Within HSE12s, hexagonal zirconium monoxide (pressure: 20 GPa) is found to have a calculated E<sub>gap</sub> of 0.00 eV. SrCa2YTe4 (P2/m) was studied in HSE06 hybrid DFT, where its calculated E<sub>gap</sub> equals 0.00 eV. Within SG4, rhombohedral Sn<sub>2</sub>Ge<sub>5</sub>Te<sub>7</sub> (R-3m) (uniaxial strain ε = +2% along [0001]) is found to have a calculated E<sub>gap</sub> of 0.00 eV. orthorhombic CrCoTe (chromium cobalt telluride) (Cmcm) (pressure: 4 GPa) was studied in DFT-LDA, where its calculated E<sub>gap</sub> equals 0.00 eV. tetragonal Cd-Dy compound Cd<sub>3</sub>Dy (I4/mmm) (uniaxial strain ε = -1.2% along [110]) was studied in DFT (PBEsol), where its calculated E<sub>gap</sub> equals 0.00 eV. Within TASK, KTaO3 (R-3) is found to have a calculated E<sub>gap</sub> of 5.58 eV. Measurements on KTaO3 (perovskite, Pm-3m) find a band gap of 3.5 eV. Within HSE06 hybrid DFT, rhombohedral KLuO<sub>2</sub> (potassium lutetium oxide) (R-3m) is found to have a calculated E<sub>gap</sub> of 5.56 eV. Within vdW-DF-C09, monoclinic ordered BaGeAs<sub>0.5</sub>P<sub>1.5</sub> (C2) (uniaxial strain ε = +0.8% along [001]) is found to have a calculated E<sub>gap</sub> of 0.15 eV. akimotoite (MgSiO3) (R-3) (-4.5% uniaxial strain along [1-100], other dimensions held) was studied in HSE06 hybrid DFT, where its calculated E<sub>gap</sub> equals 8.68 eV. In the lab, unstrained MgSiO3 (enstatite, Pbca) shows a band gap of 8.8 eV (300 K, normal-incidence specular reflectance). Within DFT-LDA, triclinic C<sub>7</sub>H<sub>5</sub>Br<sub>2</sub>NO<sub>2</sub> (P-1) (uniaxial strain ε = -1.5% along [001]) is found to have a calculated E<sub>gap</sub> of 2.66 eV. Within r2SCAN meta-GGA, orthorhombic Ru-Rh-Co compound Ru<sub>5</sub>RhCo<sub>10</sub> (C222) is found to have a calculated E<sub>gap</sub> of 0.00 eV. Within HSE12s, cubic Li-Hf-Pt-Ga compound LiHfPtGa (F-43m) is found to have a calculated E<sub>gap</sub> of 1.65 eV. orthorhombic gallium vanadate (Cmmm) was studied in HSE06 hybrid DFT, where its calculated E<sub>gap</sub> equals 1.85 eV. Within HSE06+D3(BJ), Ti2TaS2Se4 (P3m1) (on the lattice of Ti2VS2Se4) is found to have a calculated E<sub>gap</sub> of 0.00 eV. Within DFT-LDA, trigonal HgZn<sub>5</sub>Te<sub>6</sub> (mercury zinc telluride) (P3m1) is found to have a calculated E<sub>gap</sub> of 0.43 eV. Within mTASK, rhombohedral Al<sub>7</sub>PAs<sub>2</sub>Sb<sub>4</sub> (R3m) is found to have a calculated E<sub>gap</sub> of 1.76 eV. monoclinic ordered GaSe<sub>0.5</sub>S<sub>0.5</sub> (P2/m) (uniaxially strained by +1% along [010], zero transverse strain) was studied in DFT (PBEsol), where its calculated E<sub>gap</sub> equals 1.33 eV. rhombohedral SrCs<sub>2</sub>S<sub>2</sub>O<sub>8</sub> (R-3m) was studied in HSE06 hybrid DFT, where its calculated E<sub>gap</sub> equals 7.43 eV. Within B1WC, monoclinic bismuth tungstate (C2/m) (uniaxially strained by -4.5% along [010], zero transverse strain) is found to have a calculated E<sub>gap</sub> of 3.09 eV. Within HSE06 hybrid DFT, AlB2-type TaB2 (P6/mmm) (-1.5% uniaxial strain along [0001], other dimensions held) is found to have a calculated E<sub>gap</sub> of 0.00 eV. Measurements on unstrained TaB2 (P6/mmm) find a band gap of 0 eV (metallic, no gap). tetragonal GaPd<sub>6</sub>Te (gallium palladium telluride) (P4/mmm) was studied in r2SCAN-L, where its calculated E<sub>gap</sub> equals 0.00 eV. Within r2SCANh, CClN (Pmmn) is found to have a calculated E<sub>gap</sub> of 7.21 eV. monoclinic ordered Ge<sub>0.3</sub>Si<sub>0.7</sub> (Cm) was studied in AM05, where its calculated E<sub>gap</sub> equals 0.48 eV. Experiment gives Ge0.3Si0.7 (alloy, amorphous) an optical gap of 1.55 eV (film, hydrogenated (a-Si1-xGex:H), glow discharge). Within DFT (PBEsol), an isolated sheet of ordered PbS<sub>0.5</sub>Se<sub>0.5</sub> (biaxially strained in plane by +0.8%) is found to have a calculated E<sub>gap</sub> of 1.28 eV. rhombohedral zinc hexafluorotitanate (R-3) was studied in rSCAN, where its calculated E<sub>gap</sub> equals 4.53 eV. monoclinic Mo<sub>3</sub>TaSe<sub>6</sub>Te<sub>2</sub> (Cm) (uniaxial strain ε = -1% along [100]) was studied in HSE06+D3(BJ), where its calculated E<sub>gap</sub> equals 0.00 eV. Within HSE06 hybrid DFT, rhombohedral YInPo<sub>2</sub> (R-3m) is found to have a calculated E<sub>gap</sub> of 0.00 eV. CaLa2CoBi (Imma) was studied in DFT (PBEsol), where its calculated E<sub>gap</sub> equals 0.00 eV. Within M06-SX, rhombohedral magnesium cyanamide (R-3m) ((11-20) biaxial strain, ε<sub>∥</sub> = -1.5%, ε<sub>⊥</sub> = 0) is found to have a calculated E<sub>gap</sub> of 5.78 eV. triclinic ZnCu<sub>2</sub>Al<sub>2</sub>Se<sub>6</sub> (zinc copper aluminum selenide) (P1) was studied in DFT (PBEsol), where its calculated E<sub>gap</sub> equals 0.00 eV. Within M08-HX, In3Al2B3P8 (P222) is found to have a calculated E<sub>gap</sub> of 3.14 eV. Within HSE06 hybrid DFT, monoclinic Rb<sub>2</sub>CaMn<sub>2</sub>Te<sub>4</sub> (rubidium calcium manganese telluride) (C2/m) (in the unit cell of Cs<sub>2</sub>CaMn<sub>2</sub>Te<sub>4</sub>) is found to have a calculated E<sub>gap</sub> of 2.69 eV.